NiFe (space group C2/m), (100) surface, 8.2 Å film
functional: DFT-PBE
average DOS within approximately ±0.2 eV of the Fermi level: 1.087 states/eV per atom
spin polarization near the Fermi level: -70.42 %
max. atomic spin moment m_s: 2.833 μ_B

Co2AgCu(010) surface (space group Cm), d_slab = 7.7 Å
functional: DFT-PBEsol
mean nearest-neighbor separation: 2.383 Å
vertical distance between the film's topmost and bottommost nuclei: 6.774 Å
shortest nearest-neighbor distance: 2.267 Å

AlBN2(010) surface (space group Pmc21), d_slab = 20.1 Å
functional: DFT-PBEsol
E_vac − E_CBM: 3.13 eV

Pb3SSeTe(11-20) surface (space group P3m1), d_slab = 10.9 Å
functional: DFT-r2SCAN
remark: doubtful: it includes the strain energy of another functional's geometry
E_surf: 0.39 J m⁻²

MnNi3, (111) surface slab, thickness ≈ 8 Å
functional: WC
net magnetization: 1.27 Bohr magnetons per atom

MnFe, (101) surface slab, parent-cubic {111} orientation, thickness of about 8 Å, with replacement of the outermost manganese by cobalt
functional: DFT-PBEsol
remark: doubtful: the cells may be in different spin or electronic states, so their differences needn't come from the stated change
average DOS within approximately ±0.2 eV of the Fermi level: 1.392 states/eV per atom

CdInAlO4 (space group R3m), neutral aluminum-on-indium antisite, supercell size: 28 atoms, reference: pure elements
functional: DFT-PBEsol
E_form: -2.77 eV

Sn2Ge2Se3Te (space group Pm)
functional: GW (G0W0 from PBE)
computed band gap: 0.81 eV